1. sapphire (aluminium oxide), interstitial copper atom neighboring a substitutional zinc impurity at the aluminum site, charge +1, spin 1/2, about C1 symmetry, nucleus: O with 3 Al at 1.86 to 2.07 Å, 1 Cu at 1.95 Å and 1 Zn at 2.13 Å, 1.95 Å from the atom with the most spin: r2SCAN on HSE06 geometries (remark: the sign means little, as η is near 1) ¹⁷O quadrupole coupling constant 2.26 MHz
2. monoclinic hafnium dioxide, substitutional zirconium impurity at the hafnium site neighboring a substitutional lanthanum impurity at the hafnium site, charge +1, spin 1, about C1 symmetry, nucleus: O with 1 O at 2.10 Å and 4 Hf at 2.20 to 2.45 Å, 4.9 Å from the atom with the most spin: r2SCAN on HSE06 geometries ¹⁷O quadrupole coupling constant -6.39 MHz, atomic spin population (Voronoi partitioning) 0.416 electrons
3. rutile TiO2 (P42/mnm), Tc on Ti's site, charge 0, spin 3/2, about D2h symmetry, nucleus: O with 2 Ti at 1.94 to 1.96 Å and 1 Tc at 1.99 Å, 1.99 Å from the atom with the most spin, mean of 4 alike: r2SCAN on HSE06 geometries (remark: the sign means little, as η is near 1) ¹⁷O quadrupole coupling constant -2.55 MHz
4. monoclinic ZrO2 (P21/c), Ge on Zr's site next to Hf on Zr's site, charge -1, spin 1/2, about C1 symmetry, nucleus: O with 1 Ge at 1.84 Å, 1 Zr at 2.07 Å and 1 Hf at 2.15 Å, 1.84 Å from the atom with the most spin: r2SCAN on HSE06 geometries (remark: this charge is never the stable one) ¹⁷O quadrupole coupling constant -3.69 MHz, atomic spin population (Voronoi partitioning) 0.076 electrons
5. α-quartz SiO2 (P3221), Cd on Si's site, charge -1, spin 1/2, about C1 symmetry, nucleus: O with 2 Si at 1.60 to 1.62 Å, 2.55 Å from the atom with the most spin: r2SCAN on HSE06 geometries ¹⁷O quadrupole coupling constant -4.94 MHz, atomic spin population (Voronoi partitioning) 0.061 electrons
6. monoclinic gallia, substitutional mercury impurity at the gallium site, charge 0, spin 1/2, on the Ga site with 6 O at a mean 2.00 Å, about C1 symmetry, nucleus: O with 3 Ga at 1.88 to 2.13 Å and 1 Hg at 2.15 Å, 2.15 Å from the atom with the most spin: r2SCAN on HSE06 geometries ¹⁷O quadrupole coupling constant 3.01 MHz, atomic spin population (Voronoi partitioning) 0.201 electrons